r²SCAN run on TiW4Si3 [I4/mcm] finished: elastic shear modulus = 145 GPa, Young's modulus = 366 GPa